First-principles data

Crystal, Symmetry, Case, Theory, Remark, Result
Mo2RhNi, "Pmmm, No. 47", "(1 1 0) surface plane, 8.8 Å thick", GGA-PBEsol, -, density of states within about 0.2 eV of the Fermi level 0.971 states/eV per atom
HfPdSi, "Pnma, No. 62", "In substitutional on Si (In_{Si}), sublattice concentration 1/8", r²SCAN+D3(BJ)-ATM+SOC, -, substitution energy 2.20 eV
Ru2CuAl3, "P4/nmm, No. 129", "(1 0 0) surface plane, 4.2 Å thick", r²SCAN+SOC, -, work function 4.55 eV
CaThI6, "C2/m, No. 12", "two-dimensional (2D) nanosheet, thickness of 3 layers", r²SCAN+D3(BJ), -, electron affinity 3.58 eV
Zr3RhCo2Ga3, -, "film with its surfaces parallel to the (10-10) planes, around 12 Å in thickness, indices relative to the ordered structure's axes, outermost Co exchanged for Mn", HSE, -, calculated band gap 0.00 eV
Ca3La4, "I4/mmm, No. 139", "(1 0 1) surface plane, 11.1 Å thick", BLYP, -, work function 1.39 eV
MnFe3Co, "Imm2, No. 44", "(1 0 0) surface plane, 4.8 Å thick", r²SCAN, doubtful: it includes the strain energy of another functional's geometry, surface energy 1.71 J/m2
Pd8Si2P, "C2/m, No. 12", "(1 1 0) surface plane, 7.7 Å thick", r²SCAN, -, density of states within about 0.2 eV of the Fermi level 0.374 states/eV per atom
CsPbTlBr6, "P312, No. 149", -, r²SCAN, -, lattice constant a 7.583 Å; lattice constant c 7.919 Å; density 4.312 g/cm³; mean distance to the nearest neighbour 2.905 Å; shortest distance between two atoms 2.780 Å
Mn2Ni3Si, "P63/mmc, No. 194", -, PBEsol+DMFT, -, largest lasting moment of a d shell in the paramagnet 3.506 μB; largest instantaneous moment of a d shell 3.671 μB
Ti2RhPtCu2Al2, P-4m2, "neutral Pt vacancy, 32-atom cell", rev-vdW-DF2, -, density of states within about 0.4 eV of the Fermi level 0.622 states/eV per atom
Cu3BiSe4, I-42m, -, r²SCAN, -, density of states within about 0.4 eV of the Fermi level 0.566 states/eV per atom
Ge2SnF8, "C2/m, No. 12", "two-dimensional (2D) nanosheet, thickness of 2 layers", r²SCAN+rVV10, doubtful, hole mass (harmonic mean over directions) 2.588 m_e
Ba2CaRuO6, "Fm-3m, No. 225", -, vdW-DF2, not the ground state, density of states within about 0.2 eV of the Fermi level 0.511 states/eV per atom; spin polarisation near the Fermi level 89.65 %; largest spin moment on one atom 1.199 μB
In3SbSe2, "I4/mmm, No. 139", "neutral In antisite on the Se site (In_{Se}), 30 atoms per supercell", r²SCAN, -, mean outward shift of the defect site's first shell of neighbours 0.027 Å; largest shift of a host atom 0.145 Å
RbKZnSi, "Amm2, No. 38", -, SevenNet-0+D3(BJ) (machine-learned potential), -, bulk modulus 17 GPa
Mg4TeS3O16, "P-43m, No. 215", -, SevenNet-l3i5 (machine-learned potential), -, highest zone-centre vibration of the computed cell 1162 cm⁻¹
La2FePdO6, "R-3, No. 148", "(11-20) surface plane, 11.3 Å thick", r²SCAN, not the ground state, surface energy 0.88 J/m2
CsSnS3, "P-1, No. 2", "(1 1 0) surface plane, 7.2 Å thick", GGA-PBEsol, -, ionization energy 5.09 eV
V2Pd, "P4/nmm, No. 129", "(1 0 0) surface plane, 4.4 Å thick", r²SCAN, -, density of states within about 0.2 eV of the Fermi level 0.887 states/eV per atom
Ta5Mo4, "I4/mmm, No. 139", "(1 0 1) surface plane, 12.1 Å thick", r²SCAN, -, mean distance to the nearest neighbour 2.671 Å; distance between the film's outermost nuclei 10.80 Å; shortest distance between two atoms 2.550 Å
HfZr2Se3Te3, Cm, -, r²SCAN-L, -, density of states within about 0.4 eV of the Fermi level 0.208 states/eV per atom
ordered Cd2Zr0.75Ti0.25O4, "P2, No. 3", -, HSE, -, calculated band gap 3.31 eV
copper germanium telluride, "Cm, No. 8", "Si substitutional on Te (Si_{Te}) (next to 2 Cu and 2 Ge), sublattice concentration 1/15", vdW-DF3-opt1, -, density of states within about 0.4 eV of the Fermi level 0.288 states/eV per atom